First-principles data

When Ba$_2$Cu$_2$SbP (space group P$\bar{6}$m2) is calculated with r2SCAN+rVV10, the ρ × λ (worst axis) is 181 ×10⁻¹⁶ Ω m².

When intermetallic ScPtGaAl (space group Cmc2$_1$) is calculated with r2SCAN, the ρ × λ (worst axis) is 28.0 ×10⁻¹⁶ Ω m².

We ran r2SCAN on lanthanum rhodium silicide (La$_2$Rh$_3$Si$_5$) (space group Ibam) and found that its ρ × λ (worst axis) is 35.9 ×10⁻¹⁶ Ω m².

When intermetallic Sc$_6$Ru$_5$Al (space group Immm) is calculated with r2SCAN, the ρ × λ (worst axis) is 20.7 ×10⁻¹⁶ Ω m².

We ran r2SCAN on Ca5Au5Zn2 (space group C2/m) and found that its ρ × λ (worst axis) is 23.7 ×10⁻¹⁶ Ω m².

When intermetallic Sr$_5$Ca (space group Pmmn) is calculated with r2SCAN, the ρ × λ (worst axis) is 29.7 ×10⁻¹⁶ Ω m² and the current spin polarisation P is 15 %.

When Mg4AgZn (space group I422) is calculated with r2SCAN, the ρ × λ (worst axis) is 14.3 ×10⁻¹⁶ Ω m².

When V5WCr6 (space group Cmmm) is calculated with r2SCAN, the ρ × λ (worst axis) is 8.24 ×10⁻¹⁶ Ω m² and the current spin polarisation P is -28 %.